Computed values

Ba6IrO2 (space group C2/m, #12) was studied in r²SCAN, where its E_f equals -1.3 eV per atom.
A (310)-oriented surface of Zr2Pd (space group I4/mcm, #140) was studied in r2SCAN+rVV10, where its work function Φ equals 3.8 eV.